DFT results

When a (110) surface slab of In1 Sb1 (~9 Å thick) is calculated with HSE, the ionization potential is 5.0 eV. We ran SevenNet-0 (machine-learned potential) on a (110)-oriented surface of Gd1 N2 Y1 (P4/mmm) (d<sub>slab</sub> = 7.3 Å) and found that its specific surface energy is 0.9 J/m^2. Measurements on O3 W1 (monoclinic) find a band gap of 2.6 eV (approximate value). When O3 W1 (P-42<sub>1</sub>m) is calculated with r²SCAN, the computed largest spacing between adjacent energy levels near the Fermi level is 1.502 eV and the computed E<sub>LUMO</sub> − E<sub>HOMO</sub> is 1.502 eV. When BaSrCu4B4O12 (I422) is calculated with SCAN (remark: not the ground state; doubtful: it includes the strain energy of another functional's geometry), the energy relative to the composition-weighted average of SrCu<sub>2</sub>B<sub>2</sub>O<sub>6</sub> and BaCu<sub>2</sub>B<sub>2</sub>O<sub>6</sub> in their I4/mcm forms is 1.587 meV/atom. We ran optB88-vdW on the (110) surface of Ta2O5 (Cmmm) (3.7 Å film) and found that its ionization potential is 6.7 eV. When ordered Cd<sub>0.5</sub>Zn<sub>0.5</sub>Se (R3m) is calculated with revPBE+D3(BJ) (remark: doubtful: it includes the strain energy of another functional's geometry), the E<sub>f</sub> is -0.5 eV/atom. When La1 O14 Sc1 Si4 Y2 (C2) is calculated with MACE-MPA-0 (machine-learned potential), the bulk modulus B is 128 GPa. When Mo1 S5 Se1 W2 (Cm) is calculated with r²SCAN+D3(BJ), the directionally averaged hole effective mass (harmonic mean) is 0.701 m_e. When the Bi<sub>S</sub> defect in rocksalt CaS (25% Bi substitution) is calculated with GGA-PBEsol, the lattice constant a is 5.864 Å, the mean distance between the dopant and its 6 nearest neighbours is 2.932 Å and the lattice volume change on a per-atom basis is 12.83 %. When the Hf<sub>Ta</sub> defect in Li2 O6 Sb1 Ta1 (R3) (sublattice concentration 1/4) is calculated with r²SCAN, the total magnetic moment per cell is 0.999 μ_B and the maximum spin magnetic moment on a single atom is 0.095 μ_B. When an isolated sheet of O1-CoO<sub>2</sub> (1-layer-thick film) is calculated with r²SCAN+D3(BJ), the density of states N(E) averaged over approximately E<sub>F</sub> ± 0.2 eV is 0.656 states/eV per atom, the spin polarization near the Fermi level is -99.97 % and the maximum spin magnetic moment on a single atom is 0.732 μ_B. We ran MS2 on a (001)-oriented surface of Ge2 O6 Ti1 (C2) (d<sub>slab</sub> = 17.6 Å) (remark: doubtful: it includes the strain energy of another functional's geometry) and found that its specific surface energy is 0.4 J/m^2. Experimentally, CaF2 (Fm-3m) has a surface energy of 0.45 J/m² (298 K). We ran PET-MAD-S 1.6+D3(BJ) (machine-learned potential) on the (010) surface of CaF2 (Pnma) (5.5 Å film) and found that its specific surface energy is 0.9 J/m^2. When the Cl<sub>S</sub> defect (site 2 of 2) in S1 Se1 Te1 Zn3 (P3m1) (sublattice concentration 1/6) is calculated with SevenNet-0 (machine-learned potential), the substitution energy E<sub>sub</sub> is -0.1 eV. When the neutral Vac<sub>Si</sub> defect (site 2 of 3) in C4 Si3 V1 (P3m1) (32-atom host supercell) is calculated with GGA-PBE, the mean outward relaxation of the nearest neighbours around the defect is 0.225 Å and the largest host-atom relaxation distance is 0.233 Å. We ran GGA-PBEsol on a (10-10)-oriented surface of C2 Ta1 Ti1 (R-3m) (d<sub>slab</sub> = 4.5 Å) and found that its mean nearest-neighbour (NN) spacing is 2.028 Å, its film thickness (nucleus to nucleus) is 3.402 Å and its minimum nearest-neighbour distance is 1.996 Å.